First-principles data

Q: What does r²SCAN+U give for NiMnV2O7 in C2?
A: The electron mass (at 16° from c) is 2.7 m_e, the electron mass (at 16° from the normal to the bc plane) is 4.8 m_e and the electron mass (along b) is 7.3 m_e.

Q: What does DFT (r2SCAN) give for RhPd8Au2 in C2/m?
A: The electrons per atom (filled shells, Rh 4d) is 8.2, the band centre from the Fermi level (filled shells, Rh 4d) is -2.37 eV, the electrons per atom (filled shells, Pd 4d) is 9.3, the band centre from the Fermi level (filled shells, Pd 4d) is -2.45 eV, the electrons per atom (filled shells, Au 5d) is 9.7 and the band centre from the Fermi level (filled shells, Au 5d) is -4.25 eV.

Q: What does DFT (r2SCAN) give for Co2Zn2Ga in P4/mbm?
A: The net magnetic moment is 0.00 μB/atom.

Q: What does r²SCAN+rVV10 give for boron fluoride oxide in Cm?
A: The volume is 11.0 Å³/atom.